First-principles data

NbWCo$_{10}$Pt$_{2}$Al$_{2}$ (Imm2) / r2SCAN / W–neighbour distance averaged over the 12 closest atoms: 2.598 Å